1. CInLu3 (Pm-3m): r2SCAN meta-GGA density 10.07 g/cm³, energy above competing phases -196 meV/atom, cohesive energy 5.31 eV/atom, states at Fermi level 0.07 per eV per atom
2. Nb6SiB3 (Amm2): GGA-PBE volume 13.6 Å³ per atom
3. Cr4F12K3 (P1): r²SCAN+U largest atomic moment 3.07 μB, magnetisation 0.64 T, lead of parallel spins over the best other order 14 meV per magnetic atom
4. Fe2Ge2Sc (I4/mmm), double counting: fixed, kelvin: 600: PBEsol+DMFT at 600 K with a fixed double counting, paramagnetic paramagnet's gap by DMFT 0.0 eV, mass enhancement by DMFT 3.5, electronic heat capacity coefficient γ by DMFT, per formula unit 86.7 mJ/(mol K²), paramagnet's largest lasting local moment along one axis by DMFT 1.6 μB, largest instantaneous local moment along one axis by DMFT 2.24 μB